CeIrGe2 in Cmcm / r2SCAN meta-GGA / E_f: -0.85 eV per atom
YRhAs in P-62m / r2SCAN meta-GGA / E_f: -1.23 eV per atom
Ga2GeO5 in Cc / r²SCAN+U+rVV10 / E_f: -2.06 eV per atom
LaNiSn in P213 / r2SCAN meta-GGA / E_f: -0.61 eV per atom
Cs6Pd2Pt in P-6 / DFT (PBE) / E_f: 0.04 eV per atom
MnVO3 in Cmcm / r²SCAN+U / E_f: -2.33 eV per atom
CaCrF5 in C2/c / DFT (PBE) / E_f: -3.21 eV per atom
NaLi4Ba in P63mc / r2SCAN meta-GGA / E_f: 0.01 eV per atom
LaMn6O12 in R-3 / r²SCAN+U / E_f: -2.13 eV per atom
Co2Fe3O6 in C2/m / r2SCAN meta-GGA / E_f: -1.35 eV per atom
AcCdInO4 in Pca21 / r2SCAN meta-GGA / E_f: -2.27 eV per atom
Fe3SbAs2O12 in I41md / r²SCAN+U / E_f: -1.54 eV per atom
Ba3SnSiS7 in P63 / r2SCAN meta-GGA / E_f: -1.59 eV per atom
NiMnO(PO4) in C2/c / r2SCAN meta-GGA / E_f: -2.04 eV per atom
Na2BN2 in Immm / r2SCAN meta-GGA / E_f: -0.36 eV per atom
TaCr2B4P in P-6m2 / r2SCAN meta-GGA / E_f: -0.52 eV per atom